First-principles data

When Ru (0001) on top of Re-terminated ReB2 (0001) is calculated with r2SCAN+rVV10, the contact angle θ is 41 deg. We ran r2SCAN + spin-orbit coupling on n-type conduction in monoclinic Na6Ge2S7 (space group C2/c, monoclinic) and found that its thermoelectric power at 300 K and a carrier density of 1e+21 cm⁻³ is 8 uV/K. We ran r2SCAN + spin-orbit coupling on Co4Ni4Pt5 (space group I4/m) and found that its magnetocrystalline anisotropy coefficient is 0.51 MJ/m³, its anisotropy energy E_ani is 0.065 meV per magnetic atom, its anisotropy field is 1.4 T, its magnetic hardness parameter √(K/(μ₀M_s²)) is 0.85 and its BH_max limit is 173 kJ/m³. When marcasite-type NiSb2 (010) deposited on orthorhombic Gd3NbO7 (100) is calculated with r2SCAN+rVV10, the potential step due to the interface dipole is 2.31 eV. When orthorhombic ordered Hf0.5Ti0.5 (space group Cmcm, orthorhombic) is calculated with DFT-r2SCAN, the TC is 25 K. We ran DFT-r2SCAN on a-W0.65Si0.35 (remark: a learned potential made the glass) and found that its Young's modulus (Y) is 206.040 GPa. We ran r2SCAN+rVV10 on triclinic tin(II) thiocyanate (Sn(SCN)2) (space group P-1, triclinic) and found that its square root of the a-axis mean-square displacement of N at 298 K is 0.225 Å, its root mean square displacement (RMSD) of N along the crystallographic b axis at 298 K is 0.162 Å, its root-mean-square displacement of nitrogen along the c axis at 298 K is 0.202 Å, its square root of the a-axis mean-square displacement of S at 298 K is 0.200 Å, its root mean square displacement (RMSD) of S along the crystallographic b axis at 298 K is 0.160 Å and its root-mean-square displacement of sulfur along the c axis at 298 K is 0.181 Å. When tetragonal Zr3NbFe4 (space group P4/mmm, tetragonal) is calculated with r2SCAN + spin-orbit coupling, the magnetocrystalline anisotropy coefficient is 0.078 MJ/m³ and the anisotropy energy E_ani is 0.015 meV per magnetic atom.